Compound; Symmetry; System; Functional; Density of states within about 0.2 eV of the Fermi level [states/eV per atom]; Mean Fermi velocity [10⁵ m/s]; Spin polarisation near the Fermi level [%]; Largest spin moment on one atom [μB]; measured
L12 FePd₃; Pm3̄m; at 10 GPa; MS-PBEl; 0.694; 3.827; -41.50; 3.399; FePd3 (AuCu3 type, Pm-3m) at ambient pressure: ordered moment 2.73 μB (for Fe, literature value, atomic order possibly incomplete)